At the r2SCAN level, interstitial O in HfZr5N5 (C2/m) shows a binding energy for single-O insertion of 4.91 eV, an excess volume of the cell with one added O atom over the pristine cell of -0.5 Å^3 and a change in total cell magnetisation on addition of one oxygen atom of 0.00 μB.